Calculated properties

Crystal  Space group  Functional  Remark  Result
AgMgBi  C2/m  DFT-PBEsol  without LO-TO splitting  highest-frequency Γ mode without LO–TO splitting 241 cm^-1
orthorhombic indium scandium aluminum antimonide (In3ScAl2Sb6)  #25  N12  -  harmonic average of the effective mass of holes over crystal directions 0.134 m0